Computed values

NbTaRuCo5 (space group Pmm2)
functional: WC
electronic density of states near the Fermi level (within about 0.2 eV): 1.007 states/eV per atom

SbB2N3 (space group Fmm2)
functional: r2SCAN+rVV10
remark: doubtful: it includes the strain energy of another functional's geometry
enthalpy of formation: -0.3 eV/atom